Computed values

Q: What does r2SCAN+rVV10 fit to orders give for H2NiO2 (P-3m1) (transition: Néel)?
A: The Curie-Weiss temperature by the fit to orders is 16 K, the magnon bandwidth by the fit to orders is 15 meV and the magnon speed by the fit to orders is 1.5 km/s.
Experiment gives H2NiO2 (P-3m1) a Curie-Weiss temperature of 36 K (Curie-Weiss fit 90-300 K).

Task: estimate the GGA-PBE result for the molybdenum rhenium boride Mo2ReB2 (P4/mbm).
Answer: shear modulus 159 GPa and Young's modulus 410 GPa

Q: What does r2SCANh give for LiNbO3-type MgO3Sn?
A: The calculated band gap is 4.14 eV.
When MgO3Sn (phase not stated) is measured, the optical gap is 3.38 eV (film, direct allowed, spray-deposited from 1:1 Mg:Sn solution, annealed at 500 C, Tauc plot).

Task: estimate the r2SCAN+rVV10 result for the strontium manganese oxide SrMn2O4 (Ama2).
Answer: volume 11.5 Å³ per atom